We ran GGA-PBEsol on NbMoSe3S [P3m1] (+3% biaxial strain in the (0001) plane) and found that its theoretical band gap E_g is 0.00 eV. We ran r²SCAN on Se₄SnTa [P2/m] (uniaxially strained by +4.5% along [001], zero transverse strain) and found that its D(E_F) is 0.468 states/eV per atom. When BiCl₄Li [C2/m] is calculated with PBE+D3(BJ), the wavenumber of the lowest-lying optical phonon at the Brillouin zone centre (negative if imaginary) is 65.32 cm^-1. When Ge₂Si₂Ti₃W [Pm] is calculated with r²SCAN (remark: doubtful: the average over energy may be far from the value at the Fermi level itself, and can even change the other way), the density of states within about 0.2 eV of the Fermi energy is 0.477 states/eV per atom. We ran RPBE on O₂TeY₂ [I4/mmm] and found that its cell volume per atom is 19.9 Å^3/atom. When rhodochrosite (CMnO₃) is calculated with MS2, the magnetic moment is 0.00 μ_B/atom. We ran optB88-vdW on Al₃Ga₃P₅Sb [P3m1] and found that its formation energy is -0.45 eV per atom. When Mn₂MoPt [F4̄3m] is calculated with AM05, the magnetic moment is 1.18 μ_B/atom. We ran PET-MAD-S 1.6 (machine-learned potential) on As₂GeSn [I4̄2d] (remark: doubtful: it relaxed to a cell whose proportions differ from the given one's by over 8%) and found that its formation energy is 0.17 eV per atom. We ran r²SCAN+rVV10 on HfTa3C2As2 [P3m1] and found that its density of states within about 0.2 eV of the Fermi energy is 0.727 states/eV per atom. We ran LDA on AsBInP [R3m] and found that its cell volume per atom is 17.4 Å^3/atom. We ran GGA-PBE on CdMgO₃Zn [P3m1] (ε_[11̄00] = -1.5%, uniaxial) and found that its cell volume per atom is 11.0 Å^3/atom. We ran r²SCAN on AlGaIn₂Se₆ [Cm] and found that its theoretical band gap E_g is 0.95 eV. We ran PBE+D3(BJ) on GaAl3O6 [R3] (+2% uniaxial strain along [0001]) (remark: doubtful) and found that its hole conductivity effective mass (directional harmonic mean) is 1.929 m₀. We ran LDA on B₆N₅P [Cm] (biaxially strained by +2.4% in the (001) plane) and found that its m_e* is 0.45 m₀. When Al₆As₂InSb₅ [Imm2] is calculated with GGA-PBEsol, the hole conductivity effective mass (directional harmonic mean) is 0.155 m₀. We ran HSE06@PBE on tetragonal O₂Zr (biaxially strained by -2.4% in the (001) plane) and found that its theoretical minimum vertical band gap is 6.371 eV. When O2Zr (tetragonal, P42/nmc) is measured, the smallest direct gap is 5.87 eV (film, nanostructure, 5 nm layers in Al2O3 nanolaminate, Al2O3 absorption subtracted, optical transmission and reflection). We ran PBE0 on AsIn₃P₂ [Pmm2] (biaxially strained by +2% in the (001) plane) and found that its theoretical minimum vertical band gap is 1.428 eV. When AuSbSn₈ [C222] (biaxially strained by +3% in the (100) plane) is calculated with PET-OMAD-S (machine-learned potential), the total energy per atom referenced to zero strain is 7.814 meV atom⁻¹ and the mean in-plane stress (negative in compression) is 1.462 GPa. When Al3B3N4As2 [Cm] is calculated with LDA, the cell volume per atom is 13.6 Å^3/atom. When AgLiO [P4/mmm] (at 2.5 GPa) is calculated with revPBE+D3(BJ), the wavenumber of the lowest-lying optical phonon at the Brillouin zone centre (negative if imaginary) is 89.89 cm^-1. When NbCrN [P4/nmm] is calculated with WC, the density of states within about 0.2 eV of the Fermi energy is 0.390 states/eV per atom. We ran r²SCAN on FeMgO₄Si [Pnma] and found that its magnetic moment is 0.00 μ_B/atom. When Ga5PAs4 [R3m] is calculated with r²SCAN, the m_e* is 0.07 m₀. We ran optB88-vdW on S₆Sn₂Ti [P3̄m1] (remark: doubtful) and found that its m_e* is 1.02 m₀. We ran r²SCAN on H₄KN₂Rb [Pm] (ε_[100] = +1.5%, uniaxial) (remark: doubtful) and found that its hole conductivity effective mass (directional harmonic mean) is 1.943 m₀. When CHf₃N₃V [Amm2] is calculated with WC, the magnetic moment is 0.10 μ_B/atom. We ran PET-OMat-S (machine-learned potential) on Mn₄N [Pm3̄m] and found that its modulus of rigidity (Hill average) is 121.7 GPa, its Hill Young's modulus E_H is 301.7 GPa, its second-order elastic constant C11 is 395.6 GPa, its second-order elastic constant C12 is 92.10 GPa, its second-order elastic constant C44 is 104.9 GPa and its VRH Poisson's ratio is 0.240. When Bi₃Sb [Pm] is calculated with LDA, the wavenumber of the lowest-lying optical phonon at the Brillouin zone centre (negative if imaginary) is 26.08 cm^-1. We ran PBE+D3(BJ) on Au₂In [P6₃/mmc] and found that its theoretical band gap E_g is 0.00 eV. We ran GGA-PBE on TaNbN2 [Imm2] (+3% uniaxial strain along [001]) and found that its total energy per atom referenced to zero strain is 15.21 meV atom⁻¹ and its uniaxial stress (+ tensile, − compressive) is 15.22 GPa. When WAl4 [I4/m] (+2.4% biaxial strain in the (100) plane) is calculated with GGA-PBE (remark: doubtful: the cells may differ in a second way, such as a distortion that only some of them made, so their differences needn't come from the stated change), the cell volume per atom is 15.6 Å^3/atom.